Calculated properties

Within DFT (PBEsol), CuInW2S8 (C2/c) is found to have a ΔH_f of -0.38 eV per atom.